Simulation summary

Formula  System  Method  Nuclear quadrupole coupling constant (NQCC) of gallium-69 [MHz]  Voronoi spin population of the atom [electrons]
wurtzite gallium(III) nitride  Sn–F defect pair (Sn_Ga–F_i), charge +1, spin 1/2, about C1 symmetry, nucleus: Ga with 4 N at 1.95 to 1.96 Å, 2.68 Å from the atom with the most spin  PBEsol on HSE06 geometries  -2.84  0.000